Calculated properties

Within r²SCAN+rVV10, an inhibitor layer of ethanethiol (bound by EtSH → C2H5S* + ½ H2) on clean (100)-oriented TiN surface (surface cell area 1.78 nm²) (remark: this method missed its lab check on layers' densities and losses; its electronic state is in doubt) is found to have a reaction energy per added molecule from 5 to 5.6 per nm² of -0.52 eV.
An inhibitor layer of aniline (bound by aniline → C6H6N* + ½ H2) on clean (110) surface of tungsten (surface cell area 1.48 nm²) was studied in rev-vdW-DF2//r²SCAN+rVV10 (remark: r2SCAN+rVV10 missed its lab check on layers' densities and losses), where its reaction energy per added molecule from 0 to 0.7 per nm² equals -2.65 eV and its reaction energy per added molecule from 0.7 to 1.3 per nm² equals -2.78 eV.
Within r²SCAN+rVV10, an inhibitor layer of ethanethiol (bound by EtSH → C2H5S* + ½ H2) on clean (0001) surface of ruthenium (surface cell area 1.57 nm²) (remark: this method missed its lab check on layers' densities and losses) is found to have a reaction energy per added molecule from 4.4 to 5.1 per nm² of -1.74 eV, a reaction energy per added molecule from 5.1 to 5.7 per nm² of -1.35 eV, a reaction energy per added molecule from 5.7 to 6.3 per nm² of -1.10 eV and a reaction energy per added molecule from 6.3 to 7 per nm² of -0.41 eV.
Within rev-vdW-DF2, an ordered monolayer of the amine C18H39N (R-NH2 → RNH2*, R = octadecyl) on pristine (100) facet of Cu (remark: not checked against measurements; a small difference, which magnifies errors) is found to have a differential reaction energy per molecule from 3.94 to 4.51 molecules/nm² (negative = favorable) of -1.6 eV.
Within optB88-vdW//r²SCAN+rVV10, an inhibitor layer of isopropanol (bound by iPrOH + OH* → C3H7O* + H2O) on a-HfO2 slab with 6.7 surface OH per nm² (surface cell area 1.19 nm²) (remark: r2SCAN+rVV10 missed its lab check on layers' densities and losses; one patch of a glass that a learned potential made; the full layer is unfavourable at 200 °C and 100 Pa) is found to have a reaction energy per added molecule from 4.2 to 5 per nm² of 0.34 eV and a reaction energy per added molecule from 5 to 5.9 per nm² of 1.31 eV.
Within RPBE//r²SCAN+rVV10, an inhibitor layer of pyridine (bound by pyridine → C5H4N* + ½ H2) on clean (111) surface of platinum (surface cell area 1.67 nm²) (remark: r2SCAN+rVV10 missed its lab check on layers' densities and losses) is found to have a reaction energy per added molecule from 0 to 0.6 per nm² of -0.37 eV, a reaction energy per added molecule from 0.6 to 1.2 per nm² of -0.18 eV, a reaction energy per added molecule from 1.2 to 1.8 per nm² of -0.06 eV, a reaction energy per added molecule from 1.8 to 2.4 per nm² of 0.17 eV, a reaction energy per added molecule from 2.4 to 3 per nm² of 0.35 eV and a reaction energy per added molecule from 3 to 3.6 per nm² of 0.63 eV.
An inhibitor layer of butylamine (bound by BuNH2 + OH* → C4H10N* + H2O) on methylated amorphous SiO2 with 2.8 Si-CH3/nm² and 1.4 OH/nm² (model of SiOCH) (surface cell area 1.45 nm²) was studied in ωB97M-V//r²SCAN+rVV10 (remark: r2SCAN+rVV10 missed its lab check on layers' densities and losses; another form might fill its gaps; one patch of a glass that a learned potential made; the slab may have a lower form; this layer may not form), where its reaction energy per added molecule from 0 to 0.7 per nm² equals -0.01 eV and its reaction energy per added molecule from 0.7 to 1.4 per nm² equals 1.10 eV.
An ordered monolayer of the thiol C4H10S (R-SH → RS* + H*, R = butyl, H* on a surface anion) on bare (111)-oriented Cu2O surface was studied in r²SCAN+rVV10 on rev-vdW-DF2 geometries (remark: not checked against measurements; a non-stoichiometric surface may be more stable; a small difference, which magnifies errors; at one density or more, the molecules pull a cation off the surface, and may etch it; at one density or more, includes a rearrangement of the surface), where its differential reaction energy per molecule from 3.23 to 4.84 molecules/nm² (negative = favorable) equals -1.9 eV.
Within optB88-vdW//r²SCAN+rVV10, an inhibitor layer of butanal (bound by butanal → C4H8O*) on a-Al2O3 slab with 7.2 surface OH per nm² (surface cell area 1.11 nm²) (remark: r2SCAN+rVV10 missed its lab check on layers' densities and losses; one patch of a glass that a learned potential made; the slab has a lower form; this layer may not form) is found to have a reaction energy per added molecule from 0 to 0.9 per nm² of -0.74 eV, a reaction energy per added molecule from 0.9 to 1.8 per nm² of -0.91 eV, a reaction energy per added molecule from 1.8 to 2.7 per nm² of -0.50 eV, a reaction energy per added molecule from 2.7 to 3.6 per nm² of -0.91 eV, a reaction energy per added molecule from 3.6 to 4.5 per nm² of -1.15 eV and a reaction energy per added molecule from 4.5 to 5.4 per nm² of 0.76 eV.
An inhibitor layer of butanethiol (bound by BuSH + OH* → C4H9S* + H2O) on hydroxylated hexagonal La2O3(0001) (10.0 OH/nm²) (surface cell area 1.20 nm²) was studied in optB88-vdW//r²SCAN+rVV10 (remark: r2SCAN+rVV10 missed its lab check on layers' densities and losses; the slab has a lower form), where its reaction energy per added molecule from 0 to 0.8 per nm² equals -0.43 eV, its reaction energy per added molecule from 0.8 to 1.7 per nm² equals -0.30 eV, its reaction energy per added molecule from 1.7 to 2.5 per nm² equals -0.24 eV, its reaction energy per added molecule from 2.5 to 3.3 per nm² equals -0.23 eV, its reaction energy per added molecule from 3.3 to 4.2 per nm² equals -0.03 eV and its reaction energy per added molecule from 4.2 to 5 per nm² equals -0.02 eV.
Within optB88-vdW on rev-vdW-DF2 geometries, an ordered monolayer of the alcohol C18H38O (R-OH → RO* + H*, R = octadecyl, H* on a surface anion) on bare monoclinic ZrO2(-111) (remark: not checked against measurements; a small difference, which magnifies errors; at one density or more, protons moved, so the layer isn't quite the equation's product) is found to have a differential reaction energy per molecule from 2.25 to 4.51 molecules/nm² (negative = favorable) of -3.3 eV.
An inhibitor layer of 1,2,4-triazole (bound by triazole + NH2* → C2H2N3* + NH3) on amorphous Si3N4 surface with 4.3 NH2 nm⁻² and 4.3 NH nm⁻² (surface cell area 1.16 nm²) was studied in HSE06-D3(BJ)//r²SCAN+rVV10 (remark: r2SCAN+rVV10 missed its lab check on layers' densities and losses; one patch of a glass that a learned potential made; the slab has a lower form; this layer may not form), where its reaction energy per added molecule from 0 to 0.9 per nm² equals -0.56 eV, its reaction energy per added molecule from 0.9 to 1.7 per nm² equals -0.41 eV, its reaction energy per added molecule from 1.7 to 2.6 per nm² equals -0.12 eV, its reaction energy per added molecule from 2.6 to 3.4 per nm² equals 0.02 eV and its reaction energy per added molecule from 3.4 to 4.3 per nm² equals 0.18 eV.
Within optB88-vdW//r²SCAN+rVV10, an inhibitor layer of (dimethylamino)trimethylsilane (bound by SiMe3(NMe2) → SiC5H14N* + H*) on bare CoSi2(111) slab with a Si-Co-Si top trilayer (surface cell area 1.10 nm²) (remark: r2SCAN+rVV10 missed its lab check on layers' densities and losses) is found to have a reaction energy per added molecule from 0 to 0.9 per nm² of -0.94 eV, a reaction energy per added molecule from 0.9 to 1.8 per nm² of -0.86 eV, a reaction energy per added molecule from 1.8 to 2.7 per nm² of -0.66 eV and a reaction energy per added molecule from 2.7 to 3.6 per nm² of 0.76 eV.
An ordered monolayer of the carboxylic acid C9H18O2 (R-COOH → RCOO* + H*, R = octyl, H* on a surface anion) on adsorbate-free monoclinic WO3(001) surface was studied in optB88-vdW on rev-vdW-DF2 geometries (remark: not checked against measurements; a small difference, which magnifies errors; at one density or more, protons moved, so the layer isn't quite the equation's product), where its differential reaction energy per molecule from 1.84 to 3.69 molecules/nm² (negative = favorable) equals -2.4 eV.
An inhibitor layer of ethanol (bound by EtOH → C2H5O* + ½ H2) on clean (110) surface of molybdenum (surface cell area 1.54 nm²) was studied in optB88-vdW//r²SCAN+rVV10 (remark: r2SCAN+rVV10 missed its lab check on layers' densities and losses), where its reaction energy per added molecule from 5.2 to 5.9 per nm² equals -0.75 eV and its reaction energy per added molecule from 5.9 to 6.5 per nm² equals -0.46 eV.
Within optB88-vdW on rev-vdW-DF2 geometries, an ordered monolayer of the thiol C12H26S (R-SH → RS* + ½ H2, R = dodecyl) on bare Ag(111) (remark: not checked against measurements; without the metal adatoms that real thiolates bind; a small difference, which magnifies errors) is found to have a differential reaction energy per molecule from 3.97 to 4.63 molecules/nm² (negative = favorable) of -2.2 eV and a differential reaction energy per molecule from 4.63 to 5.56 molecules/nm² (negative = favorable) of -1.9 eV.